Computed values

crystal  symmetry  system  functional  remark  result
In3GaP3Bi  Pmm2  -  HSE06 hybrid DFT  doubtful: it includes the strain energy of another functional's geometry  heat of formation -0.22 eV/atom
L12 NiAu3  Pm-3m  -  HSE12s  -  V/N 15.8 Å³/atom
CaB2HfO6  R-3c  -  SCAN+rVV10  -  V/N 11.2 Å³/atom
TaTi3  I4/mmm  on the lattice of TaAl3  PBEsol+SOC  -  mean density of states in a window of roughly ±0.2 eV centred on EF 1.464 states/eV per atom; mean magnitude of the group velocity on the Fermi surface 2.596 10⁵ m/s
Ca3STe2  I4/mmm  in the Sr3STe2 lattice  SCAN+rVV10  -  computed direct band gap 2.467 eV
CdZn4S3Te2  R3m  +0.75% biaxial strain in the (11-20) plane  r2SCAN meta-GGA  -  computed bandgap energy 0.74 eV
Ag5Cu  Pmmm  -  MACE-MPA-0 (machine-learned potential)  -  bulk modulus 87 GPa
ZrTe4  P4/mcc  -  DFT-LDA  -  heat of formation -0.58 eV/atom
RbSnInF6  P1  -  DFT (PBEsol)  -  bulk modulus 14 GPa
LiZnAs (lithium zinc arsenide)  P6_3mc  -  DFT (PBEsol)  -  Debye temperature from elastic constants 357.1 K
ordered Cs0.5Rb0.5BrF  I4mm  at p = 3 GPa  HSE06 hybrid DFT  -  V/N 26.3 Å³/atom
PbSn2S2Se  Cmc2_1  -  rSCAN  doubtful: it includes the strain energy of another functional's geometry  heat of formation -0.51 eV/atom